DFT results

r²SCAN gives Ru substituting for Al at the coincidence interface of Al-terminated θ-CuAl2(001) with Ti(0001) (Γ = 1/1.08 atoms/nm², 3:15 interface supercell, twisted by 15°, Ti lattice strained 0.1% and -3.6%) (remark: not checked against measurements; an idealized interface, with no sites tried inside the Ti; the partner has distorted; the host has moments that may be an artifact; the interface was relaxed in a higher electronic state) an energy of the solute at its most stable segregation site minus that on a substitutional site in bulk CuAl<sub>2</sub> of -1.17 eV.
RPBE gives Ge substituted for Cu at the (211) twin boundary of θ-phase CuAl<sub>2</sub> (solute coverage of one atom per 0.74 nm²) (remark: not checked against measurements) an energy of the solute at its most stable segregation site minus that on a substitutional site in bulk CuAl<sub>2</sub> of -0.18 eV.
RPBE+D4 gives Ag substituting for Al at the coincidence interface of Al-terminated θ-CuAl2(001) with two sheets of graphene (area per solute 1.08 nm², commensurate at 3:20 surface cells, twist angle of 15°, in-plane strains of 3.5% and -0.4% in the graphene) (remark: not checked against measurements; an idealized interface, with no sites tried inside the graphene; its dispersion energy is unsure; its electronic state is unsure) an energy of the solute at its most stable segregation site minus that on a substitutional site in bulk CuAl<sub>2</sub> of -0.44 eV.
r²SCAN gives Ni_Al at the Al-terminated θ-CuAl<sub>2</sub>(001)/O-terminated α-quartz SiO<sub>2</sub>(0001) coincidence interface (most open Al site, solute density 1/1.08 nm⁻², coincidence cell 3:5, twist 15°, ε(SiO<sub>2</sub>) = 3.5%, -0.4%) (remark: not checked against measurements; an idealized interface, with no sites tried inside the SiO2; the partner has distorted; may depend strongly on the coverage) an energy of the segregated solute minus that of the solute on a substitutional site in bulk CuAl<sub>2</sub> of 0.10 eV.
r²SCAN predicts that Co in place of Al at the coincident-lattice interface between the Al-terminated (001) face of θ-CuAl<sub>2</sub> and the N-terminated (0001) face of WC-type TaN (solute coverage 1 atom per 1.08 nm², 3:15 coincidence cell, 15° rotation, TaN strained 0.1% and -3.7%) (remark: not checked against measurements; an idealized interface, with no sites tried inside the TaN) has an energy of the solute at its most stable segregation site minus that on a substitutional site in bulk CuAl<sub>2</sub> of -1.09 eV.